Calculated properties

[r2SCAN+rVV10] H-terminated 4H-SiC(000-1) with bilayer steps, reaction H* → H(g) (desorption of a radical) at a surface Si atom at a step's edge, A = 2.62 nm² per surface cell: length of the Si-H bond before it breaks = 1.50 Å